First-principles data

When Pd3 Se4(110) surface (C2/m, #12) (10.9 Å thick) is calculated with HSE12s, the WF is 5.45 eV.

We ran DFT-r2SCAN on Mo1 Pt2(001) surface (Immm, #71) (16.5 Å thick) and found that its γ_surf is 2.46 J m-2.

When neutral Scᵢ in Cl6 Fr2 In1 Sc1 (Fm3̄m, #225) (30-atom host supercell, chemical potentials taken from the elemental phases) is calculated with DFT-r2SCAN, the formation energy E_f is 2.78 eV.

When Mo_Fe in Ca1 Fe6 Ge6 (P6/mmm, #191) (1 in every 18 substituted) is calculated with MACE-MPA-0 (machine-learned potential), the substitution energy E_sub is 0.58 eV.

When Cd1 Cl4 K2(100) surface (C2/m, #12) (5.7 Å thick) is calculated with optB88-vdW, the theoretical minimum direct energy gap is 3.675 eV.

We ran BLYP on Sn_Ag in L12 Pt₃Ag (Pm3̄m, #221) (1 in every 8 substituted) (remark: doubtful: it includes the strain energy of another functional's geometry) and found that its substitution energy E_sub is -0.73 eV.

We ran DFT-HSE06 on neutral v_La (3-fold site) in Ir2 La5 Sb1 (Fmmm, #69) (32-atom host supercell, chemical potentials taken from the elemental phases) (remark: doubtful: it includes the strain energy of another functional's geometry) and found that its formation energy E_f is 1.72 eV.

When Zr_Ca in Ca1 Fe1 N1 P1 (P4/nmm, #129) (1 in every 8 substituted) is calculated with PBEsol+DMFT, the maximum long-time d-shell magnetic moment in the paramagnetic phase is 0.238 Bohr magnetons and the largest instantaneous d-shell magnetic moment is 1.624 Bohr magnetons.

When neutral v_Cu in Ca1 Cu2 Ga2 Sc1 (P3̄m1, #164) (36-site supercell) is calculated with DFT-PBEsol, the electronic DOS in a window of about ±0.4 eV centered on the Fermi energy is 0.532 states/eV per atom.

We ran WC on Sc_Ta in Ni1 Ta3 (Pm3̄n, #223) (1 in every 24 substituted) (remark: doubtful: it includes the strain energy of another functional's geometry) and found that its substitution energy E_sub is 0.08 eV.

When the (11-20) surface of LaY2ScIn4 (R-3m) (13.1 Å film) is calculated with r2SCAN+SOC, the electronic DOS in a window of about ±0.2 eV centered on the Fermi energy is 0.763 states/eV per atom.

When neutral v_Se (site 5 of 9) in S1 Se9 Sn3 Ta2 (P1, #1) (30-atom host supercell, chemical potentials taken from the elemental phases) is calculated with r2SCAN+D3(BJ), the formation energy E_f is 1.67 eV.

We ran optB88-vdW on the (010) surface of YAlN2 (Pna21) (10.5 Å film) (remark: doubtful: it includes the strain energy of another functional's geometry) and found that its γ_surf is 1.72 J m-2.

We ran r2SCAN-L on neutral v_O (site 5 of 6) in Cu1 Mg2 O6 Te1 (P1, #1) (30-site supercell) and found that its M_tot per cell is 3 Bohr magnetons and its largest local magnetic moment (spin contribution) is 0.651 Bohr magnetons.

We ran DFT-r2SCAN on a (101)-oriented surface of Mn₂B (dimanganese boride) (I4/mcm, #140) (4.7 Å thick) (remark: doubtful: it includes the strain energy of another functional's geometry) and found that its γ_surf is 1.94 J m-2.

When the (101) surface of SrNi2Ga2 (I4/mmm) (11.5 Å film) is calculated with r2SCAN+rVV10, the electronic DOS in a window of about ±0.2 eV centered on the Fermi energy is 0.526 states/eV per atom.

We ran DFT-r2SCAN on Ge_C (site 3 of 3) in C3 Si4 Sn3 (P1, #1) (1 in every 9 substituted) and found that its electronic DOS in a window of about ±0.4 eV centered on the Fermi energy is 0.138 states/eV per atom.

We ran DFT-r2SCAN on neutral v_Co in Ca1 Co1 Ge2 Ni1 (I4̄m2, #119) (25-atom host supercell, chemical potentials taken from the elemental phases) and found that its formation energy E_f is 0.64 eV.

We ran SevenNet-l3i5 (machine-learned potential) on Ag1 Ba1 Bi1 Se3 (P2₁/m, #11) and found that its minimum optical phonon frequency ω_min at the Γ point (imaginary modes negative) is 22.40 cm⁻¹.

When the (010) surface of InAl4P2As3 (Cm) (4.0 Å film) is calculated with DFT-HSE06, the average nearest-neighbor distance ⟨dNN⟩ is 2.352 Å, the film thickness measured between the outermost atomic centers is 2.786 Å and the closest atom–atom distance is 2.284 Å.

When Ag1 Au8 In2 (Immm, #71) is calculated with PET-MAD-S 1.6 (machine-learned potential), the modulus of rigidity (Hill average) is 18.53 GPa, the isotropic Young's modulus in the Voigt–Reuss–Hill (VRH) scheme is 52.29 GPa, the polycrystalline Poisson's ratio ν (Hill average) is 0.411, the isotropic aggregate VP is 2.855 km/s, the speed of sound (shear waves, polycrystal) is 1.109 km/s and the Debye temperature (elastic) is 139.8 K.

When Cs2 Pd1 Sb2(010) surface (Cmcm, #63) (15.1 Å thick) is calculated with HLE17, the ionisation energy is 2.87 eV.

When a 2D sheet of Ga3 In3 S2 Te4 (Cm, #8) (3-layer-thick film) is calculated with HSE06+D3, the theoretical minimum direct energy gap is 1.744 eV.

When In2 Sc3 Se6(010) surface (C2/m, #12) (11.5 Å thick) is calculated with DFT-PBEsol, the electronic DOS in a window of about ±0.2 eV centered on the Fermi energy is 0.301 states/eV per atom.